* Nb2IrPd (space group P4/mmm, #123): SevenNet-0 (machine-learned potential) formation enthalpy -0.34 eV atom⁻¹
* Pd2AgB (space group R3m, #160): r2SCAN+SOC (remark: doubtful: it includes the strain energy of another functional's geometry) formation enthalpy -0.14 eV atom⁻¹
* KLiPtF6 (space group P312): DFT (LDA) (remark: doubtful: it includes the strain energy of another functional's geometry) formation enthalpy -2.34 eV atom⁻¹
* Mg2Zn2S3Se (space group Cmm2): DFT (PBEsol) formation enthalpy -1.05 eV atom⁻¹